compound  system  functional  remark  result
Si-doped GaP (F-43m, 6.25% of P sites substituted, 1.5×10²¹ cm⁻³)  neutral dopants arranged periodically, fixed undoped r2SCAN cell, without spin-orbit interaction  HSE06 on r2SCAN geometries  not checked against measurements; the mass is rough, as the band is strongly mixed  band velocity renormalization v/v_undoped at the Fermi surface (corrected for Brillouin-zone folding) 1.03
diamond (Fd-3m) with Si_C defects at a concentration of 1.4×10²¹ cm⁻³ (site fraction 0.781%)  neutral dopants arranged periodically, fixed undoped r2SCAN cell, without spin-orbit interaction  r2SCAN  not checked against measurements  conduction band velocity normalized to the undoped band's at the level one electron per dopant would reach (corrected for the dopant array's band folding) 1; spectral weight retained by the unfolded CB at the energy that one electron per dopant would fill it to 94 %; Si-projected weight of the conduction band at the E_F expected for one electron per dopant 1.8 %; fraction of the conduction band on the replaced host atom prior to doping, at the filling level for one electron per dopant 0.8 %
rutile GeO2 (P42/mnm) with Sn on 4.17% of the Ge sites (1.5×10²¹ cm⁻³)  periodic array of neutral dopants, at the undoped r2SCAN lattice, no spin-orbit coupling  r2SCAN  not checked against measurements  conduction band velocity normalized to the undoped band's at the level one electron per dopant would reach (corrected for the dopant array's band folding) 0.99; spectral weight retained by the unfolded CB at the energy that one electron per dopant would fill it to 99 %; Sn-projected weight of the conduction band at the E_F expected for one electron per dopant 1.3 %; fraction of the conduction band on the replaced host atom prior to doping, at the filling level for one electron per dopant 2.3 %
hexagonal InN (P63mc) with Se substituting for 6.25% of the N atoms (2.0×10²¹ cm⁻³)  neutral dopants arranged periodically, fixed undoped r2SCAN cell, without spin-orbit interaction  r2SCAN  not checked against measurements  band velocity renormalization v/v_undoped at the Fermi surface (corrected for Brillouin-zone folding) 0.99; Fermi-surface spectral weight of the unfolded band 89 %; proportion of the band's wavefunction weight on Se sites at E = E_F 1.5 %; projected weight of the undoped band on the atom to be replaced, at the Fermi surface 3.7 %
hexagonal InN (P63mc) with Te substituting for 6.25% of the N atoms (2.0×10²¹ cm⁻³)  neutral dopants arranged periodically, fixed undoped r2SCAN cell, without spin-orbit interaction  HSE06 on r2SCAN geometries  not checked against measurements  band velocity renormalization v/v_undoped at the Fermi surface (corrected for Brillouin-zone folding) 1; Fermi-surface spectral weight of the unfolded band 78 %; proportion of the band's wavefunction weight on Te sites at E = E_F 1.4 %; projected weight of the undoped band on the atom to be replaced, at the Fermi surface 3.8 %
Zn2SnO4 (P4122) doped to 1.5×10²¹ cm⁻³ with W on the Sn sublattice (12.5% of sites)  neutral dopants arranged periodically, fixed undoped r2SCAN cell, without spin-orbit interaction  r2SCAN  not checked against measurements; dopant states pin the Fermi level, so the carrier count is an estimate  band velocity relative to the undoped band's (corrected for the array's band folding, conduction band, at the level that 0.5 electrons per dopant would reach) 0.96; spectral weight kept by the unfolded band (conduction band, at the level that 0.5 electrons per dopant would reach) 94 %; share of the band on W (conduction band, at the level that 0.5 electrons per dopant would reach) 2.7 %; share of the band on the replaced atom before doping (conduction band, at the level that 0.5 electrons per dopant would reach) 2.7 %
MgZnO2 in space group Pmc2₁ with 3.12% W substitution on the Mg sublattice, 6.6×10²⁰ cm⁻³  ordered alloy host, neutral dopants in a periodic supercell, lattice fixed at undoped r2SCAN values, C_s site, without spin-orbit coupling  LAK on r2SCAN geometries  not checked against measurements; another form is close in energy, and other methods may prefer it  band velocity renormalization v/v_undoped at the Fermi surface (corrected for Brillouin-zone folding) 0.94; Fermi-surface spectral weight of the unfolded band 88 %; proportion of the band's wavefunction weight on W sites at E = E_F 6.4 %; projected weight of the undoped band on the atom to be replaced, at the Fermi surface 0.3 %
beryllium-doped SiGe (F-43m) with a dopant concentration of 3.7×10²⁰ atoms/cm³ (1.56% of the germanium replaced)  chemically ordered alloy, periodic neutral impurities, r2SCAN lattice of the undoped host, spin-orbit coupling neglected  r2SCAN  not checked against measurements  band velocity renormalization v/v_undoped at the Fermi surface (corrected for Brillouin-zone folding) 0.97; Fermi-surface spectral weight of the unfolded band 78 %; proportion of the band's wavefunction weight on Be sites at E = E_F 3.8 %; projected weight of the undoped band on the atom to be replaced, at the Fermi surface 0.9 %
3C-SiC (space group F-43m) doped with 1.5×10²¹ cm⁻³ V occupying 3.12% of the C sites  periodic doping, neutral charge state, lattice vectors held at pristine r2SCAN values, 3m symmetry at the dopant, SOC off  HSE06 on r2SCAN geometries  not checked against measurements  conduction band velocity normalized to the undoped band's at the level one electron per dopant would reach (corrected for the dopant array's band folding) 0.83; spectral weight retained by the unfolded CB at the energy that one electron per dopant would fill it to 67 %; V-projected weight of the conduction band at the E_F expected for one electron per dopant 16 %; fraction of the conduction band on the replaced host atom prior to doping, at the filling level for one electron per dopant 0.9 %
boron-doped GaAs (F-43m) with a dopant concentration of 3.4×10²⁰ atoms/cm³ (1.56% of the gallium replaced)  neutral dopants arranged periodically, fixed undoped r2SCAN cell, without spin-orbit interaction  r2SCAN  not checked against measurements  conduction band velocity normalized to the undoped band's at the level one electron per dopant would reach (corrected for the dopant array's band folding) 0.98; spectral weight retained by the unfolded CB at the energy that one electron per dopant would fill it to 97 %; B-projected weight of the conduction band at the E_F expected for one electron per dopant 3.2 %; fraction of the conduction band on the replaced host atom prior to doping, at the filling level for one electron per dopant 0.9 %
InAs (F-43m) with Sc on 1.56% of the In sites (2.8×10²⁰ cm⁻³)  periodic array of neutral dopants, at the undoped r2SCAN+rVV10 lattice, no spin-orbit coupling  r2SCAN  not checked against measurements  conduction band velocity normalized to the undoped band's at the level one electron per dopant would reach (corrected for the dopant array's band folding) 0.95; spectral weight retained by the unfolded CB at the energy that one electron per dopant would fill it to 95 %; Sc-projected weight of the conduction band at the E_F expected for one electron per dopant 1.6 %; fraction of the conduction band on the replaced host atom prior to doping, at the filling level for one electron per dopant 1.0 %
rutile GeO2 (P42/mnm) doped with Nb on 2.08% of the Ge sites (7.5×10²⁰ cm⁻³)  neutral dopants arranged periodically, fixed undoped r2SCAN cell, without spin-orbit interaction  r2SCAN  not checked against measurements  conduction band velocity normalized to the undoped band's at the level one electron per dopant would reach (corrected for the dopant array's band folding) 0.98; spectral weight retained by the unfolded CB at the energy that one electron per dopant would fill it to 97 %; Nb-projected weight of the conduction band at the E_F expected for one electron per dopant 0.2 %; fraction of the conduction band on the replaced host atom prior to doping, at the filling level for one electron per dopant 1.2 %